First-principles data

With DFT (LDA), we obtain for SrInSn (space group P63mc) (on the lattice of SrHgSn) a near-Fermi-level density of states (DOS, window half-width ≈ 0.2 eV) of 0.740 states/eV per atom.
Calculations on Mn₄Rh₄Bi₃Sb (space group No. 215) with PBEsol+DMFT yield a largest long-lived d-shell local moment in the paramagnetic state of 3.911 μB and a largest instantaneous d-shell magnetic moment of 4.008 μB.
Calculations on rhombohedral tungsten(IV) sulfide (+3.6% uniaxial strain along [11-20], other dimensions held) with DSH yield a theoretical minimum vertical band gap of 2.120 eV. In experiments on unstrained WS2 (3R, R3m), the smallest direct gap is 2.06 eV (77 K, A exciton transition energy, exciton binding not added).
Calculations on 10H-ZnS (space group P63mc) (-1.5% biaxial strain in the (11-20) plane) with DFT-PBEsol yield a static dielectric constant ε0 of 9. Measurements on unstrained ZnS (zincblende, F-43m) find a static permittivity of 8.5.